amorphous SiO2 with 4.1 OH per nm², band of the bend of OH bonded to Hf and Si (mixed with the Si-O stretch of OH bonded to Si; one mode per cell) at the reacting site before the step O-H* + O-Hf(OMe)3* → (O)2Hf(OMe)2* + MeOH (earlier: Hf(OMe)4 monomer binds at O-H and loses OMe as MeOH), 1.5 nm² cell by r²SCAN+rVV10 (remark: not checked against measurements; one small patch, and a learned potential made the glass) → IR intensity per cell from the dynamic dipole normal to the surface 31 km/mol
interstitial H near the pseudomorphic Al0.25Ga0.75As/GaAs(001) interface, 7.0 Å into the GaAs from interface 2, bonded to 1 As + 1 Ga at charge +1, bonded to 1 Ga at charge -1 by HSE06 hybrid DFT (remark: one site in one model; a metastable level; its depth differs with its charge; this method missed its lab check) → thermodynamic charge-state transition energy (0/-1) from the valence band top of GaAs 0.37 eV, thermodynamic transition level (0/-1), energy below the conduction band edge of GaAs 0.88 eV, thermodynamic charge-state transition energy (0/-1) from the valence band top of Al0.25Ga0.75As 0.50 eV, thermodynamic transition level (0/-1), energy below the conduction band edge of Al0.25Ga0.75As 1.07 eV
the aqueous cleavage of the Si-O bond of Si(CH3)(OH)2-OSiH3 (a cluster model of a low-k organosilicate) by HF, 2 further explicit waters, etchant at 1 mol/L, associative path by DLPNO-CCSD(T)/CBS//B3LYP-D4 plus ωB97M-V/SMD solvation (remark: this method missed its lab check; in ωB97M-V/SMD it lies below a neighboring minimum, so is no barrier from that side) → ΔG(TS3, Si–O cleavage) vs. separated reactants at 25 °C 49.8 kJ/mol
ordered Hf0.5Zr0.5O2 in Pc, no. 7, La replacing Zr, net spin 1 μB at charge 0 and 0 μB at charge -1 by HSE06 hybrid DFT (remark: the same atoms are lower as another defect; the host also self-traps holes; such energies were too low in their lab check) → vertical optical transition energy for hole ionization at q = 0 2.32 eV
amorphous Ga-Zn oxide (Ga:Zn = 1:5), O atom (bonded to 1 Ga and 3 Zn; 3.56 Å from the defect) at interstitial H (charge -1; as a hydroxyl; nearest metals Zn at 2.4 Å, Ga at 2.4 Å, Zn at 2.5 Å, Zn at 2.7 Å and Zn at 2.7 Å) by r2SCAN meta-GGA (remark: such values missed their lab check; a learned potential made the glass; metals trap two of the electrons, and in HSE06 such forms are almost never as stable as charge +1; includes a lasting rearrangement of the glass) → oxygen-17 quadrupolar coupling C_Q 3.26 MHz, ηQ 0.38
reaction Co(Me-amd)2(g) + 7 CH3CH2OH(g) → Co(s) + 7 CH3CHO(g) + 2 N2(g) + 8 CH4(g), Me-amd: N,N'-dimethylacetamidinate by ωB97M(2) with measured sublimation enthalpies (remark: the same calculation in ωB97M-V missed its lab check) → reaction enthalpy ΔH at T = 298 K -2.62 eV
clean α-Al2O3(0001) surface, band of the C-H stretch of CH3 bonded to Si (the lower in wavenumber of 2 such; one mode per cell) at the reacting site after the step SiMe3Cl → SiMe3* + Cl*, 1.4 nm² cell by DFT (PBEsol) (remark: such values missed their lab check in r2SCAN+rVV10; other bonds also changed, which the equation doesn't show; the product may have lower forms) → harmonic frequency 2802 cm-1
indium zinc oxide (amorphous, 1 In per 2 Zn), O atom (bonded to 2 In and 2 Zn; 2.78 Å from the defect) at an O vacancy holding one H (charge -1; as H on metal; the missing O was bonded to 2 In and 2 Zn; nearest metals In at 1.9 Å, Zn at 2.1 Å, Zn at 2.1 Å, In at 2.2 Å and Zn at 3.5 Å) by r2SCAN meta-GGA (remark: such values missed their lab check; a learned potential made the glass; it may ionize in a larger cell; metals trap two of the electrons, and in HSE06 such forms are almost never as stable as charge +1) → oxygen-17 quadrupolar coupling C_Q 4.03 MHz, ηQ 0.58
an extra Mo atom in amorphous Na2Si2O5, charge 0, mean over cells' lowest sites by r2SCAN meta-GGA (remark: this method missed its lab check; a learned potential made the glass) → distance from Mo to its nearest neighbor 1.88 Å
β-Si3N4(0001) terminated with 6.0 NH2 and 6.0 NH groups per nm², reaction N-AlCl2* + NH3 + NH3 → N-AlCl(NH2)* + NH3·HCl (co-reactant's ligand exchange; following N-H* + AlCl3 → N-AlCl2* + HCl; the grafted Al is bonded to one N and two NH2 of the surface), 1.50 nm² cell by rev-vdW-DF2//r²SCAN+rVV10 (remark: not checked against measurements) → E_coads of both molecules before reaction, negative = bound -0.71 eV
indium zinc oxide (amorphous, 5 In per 1 Zn), O atom (bonded to 4 In; to 3 In without the defect; 2.79 Å from the defect) at interstitial H (charge -1; as H on metal; nearest metals In at 1.9 Å, In at 2.0 Å, Zn at 2.7 Å, In at 3.2 Å and In at 3.4 Å) by HSE06 on r²SCAN geometries (remark: such values missed their lab check; a learned potential made the glass; usually not the lowest form at this charge) → oxygen-17 quadrupolar coupling C_Q -3.38 MHz
amorphous In-Ga-Zn oxide (In:Ga:Zn = 1:2:1), O atom (bonded to 1 In, 1 Ga and 1 Zn; 2.97 Å from the defect) at interstitial H (charge +1; as a hydroxyl; nearest metals Zn at 2.3 Å, In at 2.4 Å, Ga at 2.6 Å, In at 2.6 Å and Ga at 2.8 Å) by HSE06 on r²SCAN geometries (remark: such values missed their lab check; a learned potential made the glass) → oxygen-17 quadrupolar coupling C_Q 4.81 MHz
amorphous In-Ga-Zn-O (In:Ga:Zn = 1:1:2), O atom (neighbours Zn at 1.87 Å (which has 3 O), Zn at 2.06 Å (4 O), In at 2.23 Å (5 O), In at 2.30 Å (5 O); 3.11 Å from the defect) at an O vacancy (charge +2; the missing O was bonded to 2 In and 2 Zn; nearest metals Zn at 2.3 Å, In at 2.3 Å, In at 2.4 Å, Zn at 2.9 Å and Zn at 3.2 Å) by r2SCAN meta-GGA (remark: such values missed their lab check; a learned potential made the glass; includes a lasting rearrangement of the glass) → oxygen-17 quadrupolar coupling C_Q -2.52 MHz, ηQ 0.40
indium zinc oxide (amorphous, 2 In per 1 Zn), Zn atom (neighbours O at 1.96, 2.00, 2.06 and 2.14 Å; H at 1.67 Å; nearest metal In at 3.00 Å; 1.67 Å from the defect) at interstitial H (charge -1; as H on metal; nearest metals Zn at 1.7 Å, In at 1.9 Å, In at 2.7 Å, In at 3.1 Å and In at 3.2 Å) by r2SCAN meta-GGA (remark: such values missed their lab check; a learned potential made the glass; usually not the lowest form at this charge; the sign means little, as η is near 1) → C_Q (e²qQ/h) of ⁶⁷Zn -9.1 MHz, ηQ 1
protonolysis reaction Ga(CH3)3 + CH3C(O)OH → Ga(CH3C(O)O)(CH3)2 + CH4 in the gas phase by ωB97X-D3(BJ) → entropy of activation at 298 K and 1 bar (singlet pathway, from separated reactants) -177.7 J/(mol K), zero-point energy correction to the activation enthalpy from separated reactants (singlet pathway) -3.8 kJ/mol
zinc-blende InP in F-43m, Ru on In's site, net spin 1 μB at charge 0 and 2 μB at charge -1 by HSE06 hybrid DFT (remark: from an extrapolated curve; such barriers missed their lab check, and real ones can be far lower) → classical hole-capture energy barrier from the crossing of the configuration-coordinate curves, initial charge -1 1.52 eV
zero-bias junction of w-Al0.67Sc0.33N(0001) with Ta-terminated TaN(111) on both sides, 8 cation planes thick, ordered alloy with zigzag chains of the rarer cation, rock-salt TaN strained to fit the film, abrupt single-domain model, polarized from bottom to top, with one N vacancy in the outermost layer at the top interface, one per 55 Å², neutral cell by PBEsol on r²SCAN+rVV10 geometries (remark: not checked against measurements; the electrode is strained by up to 5.4%; an electrode reconstructed) → ΔE_vac (ref. N2, 0 K, uncorrected) 3.19 eV
F-terminated m-HfO2(-111) (18.3 F nm⁻²), etch step *HfF4 + *O + HF(g) + HF(g) → *HfF4-F + *O-H + HF(g) (HF splitting its H-F bond over HfF4 and O, with a second HF as the proton's relay), at a site where one Hf atom starts bonded to O at 1.96, O at 1.98, O at 2.22, F at 2.01, F at 2.05, F at 2.14, F at 2.34 Å, 1.31 nm² cell by r²SCAN+rVV10 (remark: not checked against measurements; a better way to the gas may need less; the surface is metastable, as it has a lower form) → overall activation energy with desorption included, taken as the largest climb from any state to a later one 1.80 eV
gaseous SeH(NiPr2), name: (diisopropylamido)hydridoselenium by PBE0-D3(BJ)//ωB97X-D3(BJ) (remark: not checked against measurements) → vertical ionization potential 8.01 eV, AEA to a weakly bound anionic complex of fragments 0.66 eV, vertical detachment energy (VDE) of the anion as a loosely bound fragment complex 2.45 eV
intermediate in the aqueous cleavage of the Ga-O bond of Ga(OH)2(H2O)-OZn(OH)(H2O)2 (a cluster model of an oxide of In, Ga, Zn or Sn, such as IGZO or ITO) by HCl, 3 further explicit waters, etchant at 1 mol/L, its parts already together, a path on which the metal first binds the new group; at this point: with the bond whole and a new group other than water on the metal by B3LYP-D4/C-PCM → internuclear separation R(Ga–Cl) of the new bond 2.599 Å, angle of the new bond relative to the bond to the leaving group 176 deg
bare TiN(100), C atom (in C2H5; bonded to 2 H and C, and to Ti of the surface) of the adsorbed product of the step ZnEt2 → ZnEt* + Et*, coverage 0.86 per nm² by r²SCAN+rVV10 (remark: the product may have lower forms) → d_C-H 1.10 Å, bond distance R(C–C) 1.52 Å, length of the C-Ti bond to the substrate 2.17 Å, height relative to the topmost heavy atom of the surface before adsorption 2.3 Å
Os2Al3 in I4/mmm, no. 139, suspended (001)-oriented film, 2.83 nm in thickness,, 20 atomic layers, both faces Al-terminated and cut 1.26 Å above the next Os layer, 300 K, current along [110] by PBEsol + non-self-consistent spin-orbit coupling on rescaled r²SCAN geometries (remark: not checked against measurements) → conductance per unit width in the ballistic limit 19.1 G₀/nm, ballistic conductance normalised to cross-sectional area 0.523 ×10¹⁵ S/m², ballistic conductance per unit area relative to bulk 0.943, conductivity normalised by its bulk value at the same constant τ 1.09
Sn-doped t-ZrO2 (P42/nmc, 6.25% Sn on cation sites), clamped to the polar phase's (111) plane at 0% biaxial strain, in its own lowest orientation, one quasi-random Zr30Sn2O64 cell by r²SCAN+rVV10 (remark: not checked against measurements) → average high-frequency dielectric constant ε∞ 5.06
a-HfO2 on a-InGaZnO4, interstitial H (charge +1; 4.0 Å into the amorphous InGaZnO4 from the interface; nearest its centre are H at 0.0 Å, O at 1.0 Å and O at 1.5 Å) in a stack by PBEsol on HSE06 geometries (remark: atoms' shifts narrowly missed their lab check; one small model of the interface) → defect-induced initial-state ΔEB(O 1s) for one atom at a distance of 2.9 Å from the defect center 0.23 eV, defect-induced initial-state ΔEB(O 1s) for one atom at a distance of 3.2 Å from the defect center 0.35 eV, defect-induced initial-state ΔEB(In 3d) for one atom at a distance of 3.2 Å from the defect center 0.22 eV, initial-state contribution to the defect-induced O 1s binding-energy shift ΔEB, averaged over 2 atoms 3.3 Å from the defect center (algebraically lower of 2 distinct shifts at that distance) 0.15 eV, initial-state O 1s core-electron binding energy shift (ΔCEBE) induced by the defect on one atom lying 3.3 Å from its centre, the higher in value of 2 classes at that radius 0.29 eV, defect-induced initial-state ΔEB(In 3d) for one atom at a distance of 3.4 Å from the defect center 0.32 eV
the aqueous cleavage of the Si-N bond of SiF3-N(SiH3)2 (a cluster model of silicon nitride) by HF2⁻, 6 further explicit waters, etchant at 1 mol/L, associative path by PBE0-D3(BJ)/SMD//B3LYP-D4 (remark: this method missed its lab check) → Gibbs energy change ΔG for forming the prereaction complex from the separated reactants at 25 °C 35.6 kJ/mol, Gibbs energy change from the separated reactants to the first intermediate (adduct) at 25 °C -20.5 kJ/mol, G_rel of the second TS (H transfer and Si–F bond formation, 25 °C, zero at the isolated reactants) 18.4 kJ/mol, second-intermediate free energy referenced to the free reactants (adduct, 25 °C) -13.6 kJ/mol, Gibbs free energy change at 25 °C from the separated reactants to the third transition state (2 H transfers) -2.0 kJ/mol, Gibbs free energy of the third intermediate (adduct) relative to the separated reactants at 25 °C -50.3 kJ/mol
third transition state in the aqueous cleavage of the Si-Sb bond of SiH2(OH)-SbH2 (a cluster model of antimony-doped silicon) by F⁻ with NH4⁺, 3 further explicit waters, etchant at 1 mol/L, its parts already together, associative path; at this point: H transfer by B3LYP-D4/C-PCM → Si–Sb_LG distance (LG: leaving group) 4.294 Å, absolute value of the imaginary frequency 1252 cm-1
Mg in P63/mmc, no. 194, cleavage along the (10-11) plane, cut between atomic planes 2.02 Å apart by r²SCAN+rVV10 on r²SCAN geometries (remark: not checked against measurements) → Griffith work of fracture after relaxation in a 1×1 in-plane cell (both fracture surfaces together) 1.604 J m-2, rigid W_sep (both faces together, unrelaxed) 1.611 J m-2, critical stress σc for rigid cleavage, estimated at the r²SCAN peak-stress opening 8.59 GPa
bare Rh(111), ordered monolayer of the phosphonic acid C2H7O3P (R-PO(OH)2 → RPO3H* + ½ H2, R = ethyl), 4.6 molecules per nm², 2 per cell by r²SCAN+rVV10 on rev-vdW-DF2 geometries (remark: not checked against measurements) → reaction energy per molecule relative to the uncoated surface and gas-phase molecules (negative = favorable) -1.89 eV, bare-surface work function Φ0 5.25 eV
amorphous In-Ga-Zn-O (In:Ga:Zn = 2:3:1), O atom (neighbours In at 2.05 Å (which has 5 O), In at 2.16 Å (5 O), In at 2.17 Å (6 O)), defect-free, quenched sample 8, 1 eV broadening, energy scale calibrated to ZnO's measured peak by r²SCAN with half a core hole (remark: not checked against measurements; a learned potential made the glass) → oxygen K-edge photoabsorption cross section at peak 1 of 3 1.01 Mb, maximum cross-section σ_max of O K-edge absorption peak 2 of 3 1.13 Mb, peak absorption cross section σ_peak at the oxygen K edge (3rd peak out of 3) 0.77 Mb
cubic La2O3, F interstitial defect by r²SCAN with HSE06 band edges (remark: a lower state may be missing; the guest may have taken a host atom's site) → highest thermodynamically stable charge state 1 e
the product complex of the gas-phase ligand exchange Si(CH3)2(OCH3)2 + Al(CH3)3 → Si(CH3)3(OCH3) + Al(CH3O)(CH3)2, singlet by ωB97X-D3(BJ) → length of the Si–O bond that is cleaved in the reaction 3.16 Å, Si-O Mayer bond order (bond broken by the reaction) 0.03, length of the Al–C bond that is cleaved in the reaction 3.84 Å, Al-C Mayer bond order (bond broken by the reaction) 0.00, d(Si–C) for the bond formed by the reaction 1.85 Å, Mayer bond order (MBO) of the Si–C bond created during the reaction 1.20
gallium zinc oxide (amorphous, 1 Ga per 1 Zn), O atom (bonded to 1 Ga and 2 Zn at 1.88 to 1.92 Å), defect-free, quenched sample 6 by r²SCAN with semicore states (remark: such values missed their lab check; a learned potential made the glass) → oxygen-17 quadrupolar coupling C_Q 4.35 MHz